DFT results

| compound | symmetry | system | method | result | measured |
|---|---|---|---|---|---|
| trigonal W2V2S5Te3 | P3m1 | - | r2SCAN+rVV10 | D(E) averaged from about 0.4 eV below to about 0.4 eV above EF 0.266 states/eV per atom; degree of spin polarisation around EF -6.88 %; maximum site-projected spin moment 1.109 μB | - |
| Mg4Y5Ag | P4/mmm | - | r²SCAN | D(E) averaged from about 0.4 eV below to about 0.4 eV above EF 0.928 states/eV per atom | - |
| B2 NiAl | Pm-3m | In substituting for Ni, 1 in 16 | r²SCAN | D(E) averaged from about 0.4 eV below to about 0.4 eV above EF 0.373 states/eV per atom | - |
| LuVO3 perovskite | - | - | WC | D(E) averaged from about 0.4 eV below to about 0.4 eV above EF 0.481 states/eV per atom; degree of spin polarisation around EF 99.92 %; maximum site-projected spin moment 1.795 μB | ordered moment = 1.18 μB (distorted perovskite, for V, 4.2 K, neutron diffraction) |
| tetragonal La2RhCo3As4 | P-4m2 | Sc(La), dopant: Sc, 25% | LDA | D(E) averaged from about 0.4 eV below to about 0.4 eV above EF 0.626 states/eV per atom; degree of spin polarisation around EF 3.35 %; total spin moment per cell 1.141 μB; maximum site-projected spin moment 0.501 μB | - |
| monoclinic CaMg11Pd | C2/m | V(Mg) (q = 0) (next to 1 Ca, 12 Mg and 1 Pd), 52-atom supercell | HSE06 | D(E) averaged from about 0.4 eV below to about 0.4 eV above EF 0.413 states/eV per atom | - |
| Fe3Ni | Pm-3n | Pt substituting for Ni, 12.5% Pt | SOGGA | D(E) averaged from about 0.4 eV below to about 0.4 eV above EF 1.041 states/eV per atom; degree of spin polarisation around EF -38.80 %; total spin moment per cell 65.38 μB; maximum site-projected spin moment 2.490 μB | - |
| rhombohedral Ti3InS6 | R-3 | - | rMS-RPBEl | D(E) averaged from about 0.4 eV below to about 0.4 eV above EF 0.377 states/eV per atom | - |